Simulation summary

We ran r2SCAN+rVV10 on amorphous Ga2O3–SnO2–In2O3 (30.1 mol% Ga2O3, 49.6 mol% SnO2, 20.3 mol% In2O3) (remark: a learned potential made the glass) and found that its density (d) is 6.197 g/cc, its elastic modulus is 125 GPa, its avg. CN of cations is 5.37, its avg. bond length is 2.033 Å and its E_form is -1.86 eV atom⁻¹.

We ran r2SCAN with HSE06's shift on amorphous Ge12Sb19Te38Se31 (at.%) (remark: a learned potential made the glass; this method failed a lab check: Tauc gap, between like materials) and found that its calculated optical band gap E_g from the Tauc plot is 0.958 eV.

When amorphous In20Ge17Te63 (at.%) is calculated with r2SCAN with HSE06's shift (remark: a learned potential made the glass), the n(1550 nm) is 4.156.

When amorphous Se40As30Si30 is calculated with r2SCAN with HSE06's shift (remark: a learned potential made the glass; this method failed a lab check: Tauc gap, between like materials), the calculated optical band gap E_g from the Tauc plot is 1.92 eV.

We ran r2SCAN+rVV10 on amorphous Si6As28Se45S21 (at.%) (remark: a learned potential made the glass) and found that its density (d) is 3.758 g/cc, its elastic modulus is 12.6 GPa, its CN_avg is 2.40, its avg. bond length is 2.340 Å and its E_form is -0.119 eV atom⁻¹.

When amorphous ZrO2–TiO2 (77 mol% ZrO2, 23 mol% TiO2) is calculated with r2SCAN with HSE06's shift (remark: a learned potential made the glass), the calculated optical band gap E_g from the Tauc plot is 4.43 eV and the n(633 nm) is 2.276.

We ran r2SCAN with HSE06's shift on amorphous Al59La26Hf10Y5 oxynitride with 23% N (remark: a learned potential made the glass) and found that its calculated optical band gap E_g from the Tauc plot is 4.38 eV and its n(633 nm) is 1.962.

We ran r2SCAN with HSE06's shift on amorphous As50Te36Se14 (at.%) (remark: a learned potential made the glass; this method failed a lab check: Tauc gap, between like materials) and found that its calculated optical band gap E_g from the Tauc plot is 0.834 eV.